Calculated properties

Compound & Space group & System & Method & Remark & Result \\
\hline
tetragonal CaCrMnP$_2$ & I$\bar{4}$m2 & biaxially strained by -1.5% in the (100) plane & HSE06 & - & density of states within about 0.2 eV of the Fermi energy 0.332 states/eV per atom; near-E$_F$ spin polarization 28.21 %; maximum spin magnetic moment on a single atom 3.812 μB; energy relative to the unstrained structure 2.962 meV atom⁻¹; ⟨σ$_∥$⟩ (tension positive) -1.692 GPa \\
cubic TiCo$_2$In & Fm$\bar{3}$m & - & PBEsol+SOC & - & density of states within about 0.2 eV of the Fermi energy 0.468 states/eV per atom; maximum spin magnetic moment on a single atom 0.652 μB; largest magnitude of the atomic orbital moment μ$_L$ 0.024 μB \\
orthorhombic Ti$_5$Pd & Cmmm & +3% uniaxial strain parallel to [100] & HSE06 & - & density of states within about 0.2 eV of the Fermi energy 0.910 states/eV per atom; energy relative to the unstrained structure 5.272 meV atom⁻¹; uniaxial stress (tension positive) 1.500 GPa \\
YN2 & C2/c & on the lattice of LaN2 & r2SCAN+SOC & - & density of states within about 0.2 eV of the Fermi energy 0.481 states/eV per atom \\
W$_2$NbHfN$_4$ & No. 156 & - & r²SCAN & - & density of states within about 0.2 eV of the Fermi energy 0.455 states/eV per atom \\
V2TaSn & Cmcm & - & HISS & - & density of states within about 0.2 eV of the Fermi energy 0.487 states/eV per atom \\
orthorhombic TiRh$_5$ & Cmmm & +2% uniaxial strain parallel to [001] & PBEsol & - & density of states within about 0.2 eV of the Fermi energy 1.088 states/eV per atom; energy relative to the unstrained structure 4.624 meV atom⁻¹; uniaxial stress (tension positive) 5.356 GPa \\
tetragonal Ti$_4$MoAl & P4/mmm & with the lattice vectors of V$_4$MoAl & r²SCAN & - & density of states within about 0.2 eV of the Fermi energy 1.050 states/eV per atom; directionally averaged bare plasma frequency 5.102 eV; in-plane Drude plasma frequency 6.082 eV; product of resistivity and electron mean free path, averaged over directions 7.268 10⁻¹⁶ Ω m²; in-plane ρ$_0$ × λ (⊥ c) 5.200 10⁻¹⁶ Ω m²; ρ × λ parallel to the c axis 35.48 10⁻¹⁶ Ω m² \\
monoclinic LaGaZn & C2/m & - & vdW-DF-cx & - & density of states within about 0.2 eV of the Fermi energy 0.525 states/eV per atom \\
MnPd5 & Cmmm & - & PBEsol & - & density of states within about 0.2 eV of the Fermi energy 1.157 states/eV per atom; near-E$_F$ spin polarization 13.07 %; Hill-averaged shear modulus G$_H$ 66.56 GPa; modulus of elasticity (Hill average) 178.6 GPa; maximum spin magnetic moment on a single atom 3.906 μB; ν$_{VRH}$ 0.341 \\
BaMg2AgZn & I4mm & - & AM05 & - & density of states within about 0.2 eV of the Fermi energy 0.705 states/eV per atom \\
Pd2Au2Sn & I4/mmm & - & optB88-vdW & - & density of states within about 0.2 eV of the Fermi energy 0.386 states/eV per atom \\
rhombohedral Sn$_2$Cd$_2$SeTe$_3$ & R3m & with the lattice vectors of Sn$_2$Ge$_2$SeTe$_3$ & LDA & - & density of states within about 0.2 eV of the Fermi energy 0.240 states/eV per atom \\
ScAgAlSn & Pmmm & - & HSE06 & - & density of states within about 0.2 eV of the Fermi energy 0.264 states/eV per atom; average band velocity magnitude at E$_F$ 9.049 10⁵ m/s; Hill-averaged shear modulus G$_H$ 45.32 GPa; modulus of elasticity (Hill average) 115.0 GPa; ν$_{VRH}$ 0.269; polycrystalline longitudinal elastic wave velocity v$_l$ 4.752 km s⁻¹ \\
Heusler ScPd2In & Fm-3m & on the lattice of TiPd2In & r²SCAN & - & density of states within about 0.2 eV of the Fermi energy 0.451 states/eV per atom; average band velocity magnitude at E$_F$ 6.907 10⁵ m/s; directionally averaged bare plasma frequency 6.028 eV; product of resistivity and electron mean free path, averaged over directions 9.675 10⁻¹⁶ Ω m² \\
cubic barium dioxide & Fm$\bar{3}$m & - & r²SCAN & doubtful: a missing or small moment may come from starting with too little spin, or none & density of states within about 0.2 eV of the Fermi energy 3.035 states/eV per atom; average band velocity magnitude at E$_F$ 1.149 10⁵ m/s; energy relative to the I4/mmm phase 1029 meV atom⁻¹ \\